DFT results

* CrFe₅Al₂ in I4/mmm, no. 139, +1.2% uniaxial strain along [001]: PBEsol unit cell dimension a 3.921 angstrom, c lattice constant 11.46 angstrom, density 7.263 g/cm³, average nearest-neighbor distance 2.406 angstrom, shortest center-to-vertex distance in the Al coordination polyhedron 2.470 angstrom, largest Al–ligand distance in the first coordination shell 2.869 angstrom